Calculated properties

| formula | symmetry | case | theory | frequency of the lowest Γ-point optical mode (negative values denote imaginary frequencies) [cm^-1] |
|---|---|---|---|---|
| VMoN | P4/nmm | - | r²SCAN | 141.7 |
| Zr₂TiAuN | P4/mmm | - | PBEsol | 97.17 |
| Sc3Ni2Zn | P4/mmm | -1.2% biaxial strain in the (100) plane | PBEsol | 93.47 |
| Ga₃BN₂P₂ | P4̄m2 | on the lattice of Al3BN2P2 | MACE-MPA-0 (machine-learned potential) | 98.54 |